[SevenNet-l3i5+D3(BJ) (machine-learned potential)] 2H-gallium phosphide, (112̄0) surface, film 7.6 angstroms in thickness: surface energy σ = 0.9 J/m²; vs lab value: GaP (F-43m): surface energy 2.6 J/m² (single crystal, (100) face, indentation bend fracture)
[PBEsol] Pd₂InAs in Pmn2₁, orthorhombic, (100) surface, film 5.3 angstroms in thickness: WF = 4.5 eV
[PBEsol] YScAl₂N₄ in R3̄m, rhombohedral, (112̄0) surface, film 6.2 angstroms in thickness: EA = 2.2 eV
[LAK] HfTaZr2Nb4W4 in Pmm2 (remark: doubtful: it includes the strain energy of another functional's geometry): ΔH_mix relative to HfZrNb₂W₂ (Pmma) and TaZrNb₂W₂ (Pmma) = -3.020 meV atom⁻¹